CoAuBi3 (space group P21/m); PBEsol (remark: without LO-TO splitting); highest zone-center phonon 239 cm-1
AgBS2 (space group C2/m); HSE06 (remark: without LO-TO splitting); highest zone-center phonon 939 cm-1
SrSc2S4 (space group I422, tetragonal); r²SCAN+D3(BJ)-ATM (remark: without LO-TO splitting); highest zone-center phonon 404 cm-1
Sr2Mg3O5 (space group Immm, orthorhombic), -0.8% axial strain in the [001] direction; HSE06 (remark: without LO-TO splitting); highest zone-center phonon 628 cm-1
MnPtO4 (space group I41md, tetragonal); PBEsol (remark: without LO-TO splitting); highest zone-center phonon 773 cm-1
HgPbSn2S3Se (space group Pm); PBEsol (remark: without LO-TO splitting); highest zone-center phonon 242 cm-1
chalcopyrite ZnGeSb2 (space group I-42d, tetragonal), under biaxial strain of +3% in the (001) plane, other dimensions fixed; PBEsol (remark: without LO-TO splitting); highest zone-center phonon 206 cm-1
Rb2SrSnTe4 (space group I-42m, tetragonal); HSE06 (remark: without LO-TO splitting); highest zone-center phonon 184 cm-1
Cs2Pd3Se4 (space group Fmmm, orthorhombic); PBEsol (remark: without LO-TO splitting); highest zone-center phonon 254 cm-1
CuSc3As2Te2 (space group P-4m2, tetragonal); BEEF-vdW (remark: without LO-TO splitting); highest zone-center phonon 260 cm-1
pyrophyllite dehydroxylate (Al2Si4O11), under biaxial strain of +1.5% in the (001) plane; rVV10 (remark: without LO-TO splitting); highest zone-center phonon 1054 cm-1
V2Te (space group P4/nmm, tetragonal); r²SCAN+D3(BJ) (remark: without LO-TO splitting); highest zone-center phonon 314 cm-1
Na2AgAsTe4 (space group I-4, tetragonal); BEEF-vdW (remark: without LO-TO splitting); highest zone-center phonon 206 cm-1
SrMoF6 (space group R-3, rhombohedral); HSE06 (remark: without LO-TO splitting); highest zone-center phonon 645 cm-1
PdSe2I6 (space group P-1, triclinic), at 4 GPa; PET-MAD-S 1.6+D3(BJ) (machine-learned potential) (remark: without LO-TO splitting); highest zone-center phonon 245 cm-1
BaAlAu2Zn (space group I-4m2, tetragonal); MACE-MPA-0 (machine-learned potential) (remark: without LO-TO splitting); highest zone-center phonon 217 cm-1